Simulation summary

crystal, symmetry, system, method, remark, result
diamond cubic silicon, -, "Tc interstitial (Tcᵢ), charge -1, spin 1, about Td symmetry, nucleus: Si with 4 Si at 2.31 to 2.36 Å, 4.77 Å from the atom with the most spin, mean of 4 alike", HSE06 hybrid DFT, sensitive to the k-mesh, Voronoi atomic spin population ρ 0.009 electrons; Ns↑ − Ns↓ in the atom's PAW sphere -0.002 electrons; integrated p spin density inside the atomic PAW sphere -0.005 electrons; d-orbital spin population in the atom's PAW sphere 0.004 electrons
gas-phase dissociation SiMe2F(NHSiMe3)⁺ → SiMe2F + NHSiMe3⁺ (rearranged), -, -, ωB97M-V//ωB97X-D3(BJ), not checked against measurements, E_diss at 0 K 2.22 eV
clean Ru(0001), -, "surface Ru atom (bonded to 9 Ru, and to Si and I of the adsorbate; 0.1 Å above the adsorbate-free surface's top heavy atom) beside reacted SiH2I2 (split into Si (on Ru), 2 × H (on Ru) and 2 × I (on Ru)), surface coverage 0.99 nm⁻²", r2SCAN+rVV10, other products may be lower, shortest Ru-Ru bond distance 2.63 Å; maximum Ru–Ru bond length 2.82 Å; Ru–Si bond length to the adsorbate 2.45 Å; Ru–I bond length to the adsorbate 2.74 Å
wurtzite gallium nitride, -, "diffusion of interstitial Pt, path: the lowest for long-range travel within one plane, charge 0", r2SCAN meta-GGA, not checked against measurements, "lowest principal component of the activation elastic dipole tensor, transition state minus the orientation average of the ground state (positive if the crystal expands) -5.1 eV; intermediate principal component of the activation elastic dipole, saddle point minus orientation-averaged ground state (positive if it expands the crystal) -0.9 eV; ΔP_max, largest principal elastic dipole of the transition state after subtracting the orientation-averaged ground-state dipole (positive for dilatation of the crystal) 9.9 eV"
monoclinic HfZrO₄ (HZO), #7, "C-on-O substitution next to the O vacancy (C_O–V_O), polar orthorhombic phase, Hf and Zr in alternate (001) planes, charge +3, spin 1/2, on the O site with 1 Hf and 2 Zr at a mean 2.11 Å and the O site with 2 Hf and 1 Zr at a mean 2.11 Å, about C1 symmetry, nucleus: O with 2 Hf at 2.08 to 2.22 Å and 2 Zr at 2.14 to 2.25 Å, 4.23 Å from the atom with the most spin", r2SCAN on HSE06 geometries, -, e²qQ/h for ¹⁷O -1.39 MHz; Voronoi atomic spin population ρ 0.021 electrons
monoclinic Ta₂Te₃, #12, "r2SCAN-relaxed structure, b < c < a", LAK + Boltzmann transport with a constant mean free path, "the same calculation in r2SCAN missed its lab check; without dispersion, so weakly bound layers or chains may lie too far apart; so anisotropic that a polycrystal's value can lie far from the mean", directional mean of the ordinary Hall coefficient for ωcτ ≪ 1 at 295 K (RH < 0 for electrons) -12.8 ×10⁻¹⁰ m³/C
TaBr₂_ads → TaBr_ads + Br_ads on aluminum-terminated Al₃Ta(110), -, -, RPBE//rev-vdW-DF2, this method puts whole depositions too far uphill, "reaction energy E_rxn, non-interacting separate adsorbates 0.24 eV"
trigonal Nb₂N (diniobium nitride), #162, neutral Nb vacancy (V_Nb), PBEsol on r2SCAN geometries, not checked against measurements, defect formation energy with the Nb chemical potential set to bulk Nb 3.18 eV
tetragonal WSi₂ (tungsten disilicide), #139, "La-on-Si substitution (La_Si), element-rich limits at μi = μi(pure element) or where a vacancy formation energy reaches zero, other compounds neglected", RPBE on r2SCAN geometries, not checked against measurements; may not be converged with the cell's size, "defect formation energy of dissolved La, W-rich chemical potentials, bulk La reference 5.03 eV; defect formation energy of dissolved La, Si-rich chemical potentials, bulk La reference 5.48 eV"
"F⁻ formation from gaseous SiFBrI₂ by electron-induced ion-pair dissociation, leaving SiBrI₂⁺", -, -, CCSD(T)//ωB97X-D3(BJ), not checked against measurements, thermodynamic threshold (T = 0 K) 10.23 eV
"Si:B (Fd-3m, [B] = 3.9×10²⁰ cm⁻³, 0.781% of Si sites)", -, "neutral dopants arranged periodically, fixed undoped r2SCAN cell, without spin-orbit interaction", HSE06 on r2SCAN geometries, not checked against measurements, p/NA 1; theoretical band gap of the pristine host 1.143 eV
a-InGaZnO (In:Ga:Zn = 2:3:1), -, "Zn atom (neighbours O at 1.93, 2.02, 2.04, 2.05 and 2.28 Å; nearest metal Ga at 2.67 Å; 5.21 Å from the defect) at an O vacancy holding one H (charge 0; as H on metal; the missing O was bonded to 1 In, 1 Ga and 1 Zn; nearest metals In at 1.9 Å, Zn at 2.1 Å, Ga at 2.3 Å, In at 3.3 Å and In at 3.4 Å)", LAK on r2SCAN geometries, a learned potential made the glass; it may ionize in a larger cell; this form is never the stable one in HSE06, Ns↑ − Ns↓ in the atom's PAW sphere 0.003 electrons; p component of the local spin magnetization in the PAW sphere 0.003 electrons; d-orbital spin population in the atom's PAW sphere 0.001 electrons
a-Si₃N₄ slab terminated by NH₂ (4.3 nm⁻²) and NH (4.3 nm⁻²), -, "reaction [C2H3O2]* + HfI4 → I* + [C2H3O2]HfI3 at a full inhibitor layer of acetic acid (bound by AcOH + NH2* → C2H3O2* + NH3; 4.3 per nm²), less one molecule per cell,, 1.16 nm² surface unit cell, gas-phase pressure of 10 Pa", transition-state theory on ωB97M-V//r2SCAN+rVV10, not checked against measurements; its edge-sharing tetrahedra may be unusually reactive; one patch of a glass that a learned potential made; the slab has a lower form; with estimated vibrations, "log10 of the net rate per site in s⁻¹ at 150 °C, for this reaction in the absence of competing ones -20.0; log10 of the net rate per site in s⁻¹ at 250 °C, for this reaction in the absence of competing ones -13.6; log10 of the net rate per site in s⁻¹ at 350 °C, for this reaction in the absence of competing ones -9.3"
AlH(CH₃)₂* dissociation into AlH(CH₃)* and CH₃* on the Al-terminated θ-CuAl₂(001) surface, -, -, harmonic transition-state theory on RPBE//rev-vdW-DF2, -, "log10(kf/s⁻¹) at 200 °C 8.5; log10(kf/s⁻¹) at 300 °C 9.0; log10(kf/s⁻¹) at 400 °C 9.4; log10 of the reverse rate constant in s⁻¹ at 300 °C, per site at unit coverages 7.4; log10 of the probability of reaction per surface impingement from the gas at 300 °C -0.4"
"bilayer-stepped 4H-SiC(0001̄), otherwise H-saturated", -, "reaction CH3* → CH3(g) (desorption of a radical) at a surface Si atom at a step's edge, next to an H-covered Si atom, in-plane cell area 2.62 nm²", rev-vdW-DF2//r2SCAN+rVV10, not checked against measurements, reaction energy for desorption 3.65 eV
"Mg-doped, O-deficient tetragonal Hf₀.₅Zr₀.₅O₂ (P42/nmc) with Mg on 3.12% of cation sites and compensating vacancies on 1.56% of O sites", -, "fully relaxed, single Zr₁₆Hf₁₅MgO₆₃ SQS", r2SCAN meta-GGA, the same calculation in r2SCAN+rVV10 missed its lab check, "energy difference from the polar Pca2_1 phase, E − E(Pca2_1) 41.2 meV per formula unit"
"methylated amorphous SiO2 (a model of SiOCH), with 2.8 Si-CH3 and 1.4 OH per nm²", -, "inhibitor layer of butanoic acid (bound by nPrCOOH + OH* → C4H7O2* + H2O), 1.45 nm² cell", r2SCAN+rVV10, this method missed its lab check on layers' densities and losses; another form might fill its gaps; one patch of a glass that a learned potential made; the slab may have a lower form, "saturated surface coverage, with filling stopped when sites run out or the energy gain per further molecule is more than 0.6 eV below that of the first 0.7 molecules per nm²"
Mo/Si-terminated tetragonal MoSi₂(110) with one Mo atom at 4.6 Å depth replaced by N, -, off-site relaxation of N, rev-vdW-DF2, -, Δz of N from the topmost clean-surface atoms (positive outward) -4.82 Å; off-site displacement of N 1.25 Å; minimum N–Si interatomic distance 1.76 Å; Bader net atomic charge Q(N) -2.29 e; largest shift in a host atom's position 0.40 Å
body-centered cubic niobium, -, -, RPBE, not checked against measurements, "combined area of the spin-up and spin-down Fermi surfaces 76.1 Å⁻²; ⟨vF⟩ 6.50 ×10⁵ m/s; electronic density of states at the Fermi energy, N(EF) 1.52 states/(eV atom)"
aqueous-phase oxidation by the HO₂⁻ anion of the Ge–H bond in SiGe modeled as a GeH(SiH₃)(OH)–H cluster, -, "stepwise oxidation mechanism, 3 additional explicit waters, etchant concentration 1 mol/L", ωB97M-V/C-PCM//B3LYP-D4, this method missed its lab check, Gibbs free energy of association of the separated reactants into the reactant complex at 25 °C 4.8 kJ mol⁻¹; ΔG(separated reactants → intermediate adduct) at 25 °C 8.2 kJ mol⁻¹; free energy of the product complex with respect to the isolated reactants at 25 °C -365.7 kJ mol⁻¹
a-Al₂O₃ with a surface OH coverage of 7.2 per nm², -, "reaction C3H9Si* + H2 → C3H10Si + H* at a full inhibitor layer of hexamethyldisilazane (bound by SiMe3(NHSiMe3) + H* → SiC3H9* + SiC3H11N; 2.7 per nm²), 1.11 nm² surface unit cell, gas-phase pressure of 10 Pa", transition-state theory on r2SCAN+rVV10, this method missed its lab check on layers' densities and losses; one patch of a glass that a learned potential made; the slab has a lower form; with estimated vibrations, "log10 of the net rate per site in s⁻¹ at 150 °C, for this reaction in the absence of competing ones -24.5; log10 of the net rate per site in s⁻¹ at 250 °C, for this reaction in the absence of competing ones -19.4; log10 of the net rate per site in s⁻¹ at 350 °C, for this reaction in the absence of competing ones -15.9; log10 of the net rate per site in s⁻¹ at 450 °C, for this reaction in the absence of competing ones -13.3"
a-InGaZnO (In:Ga:Zn = 4:2:3), -, "O atom (bonded to 2 In and 1 Ga; 2.77 Å from the defect) at an O vacancy (charge +2; the missing O was bonded to 3 In; nearest metals In at 2.3 Å, In at 2.4 Å, In at 2.7 Å, Ga at 3.0 Å and Zn at 3.1 Å)", r2SCAN meta-GGA, such values missed their lab check; a learned potential made the glass; includes a lasting rearrangement of the glass, ¹⁷O quadrupole coupling C_Q (eQV_zz/h) 4.58 MHz; quadrupolar asymmetry 0.85
orthorhombic TiSi₂ (titanium disilicide), #63, W-on-Ti substitution (W_Ti), r2SCAN meta-GGA, not checked against measurements, "ΔEf relative to the most stable W site (Ti-rich limit set by E_f = 0 for a native defect) 0.24 eV; ΔEf relative to the most stable W site (Si-rich limit set by E_f = 0 for a native defect) 0.00 eV; E_f − E_f,min for W sites at mid-range chemical potentials 0.00 eV"
clean W(110), -, "reaction MoO2(acac)2 → C10H13MoO6* + H* (by C-H scission; MoO2(acac)2 = bis(acetylacetonato)dioxomolybdenum), 1.48 nm² surface unit cell, gas-phase pressure of 10 Pa", transition-state theory on r2SCAN+rVV10, this method missed its lab check on sticking probabilities; other bonds change too; the adsorbed molecule has a nearly broken bond, "log10 of the net rate per site in s⁻¹ at 150 °C, for this reaction in the absence of competing ones 4.2; log10 of the net rate per site in s⁻¹ at 250 °C, for this reaction in the absence of competing ones 4.1; log10 of the net rate per site in s⁻¹ at 350 °C, for this reaction in the absence of competing ones 4.1; log10 of the net rate per site in s⁻¹ at 450 °C, for this reaction in the absence of competing ones 4.0"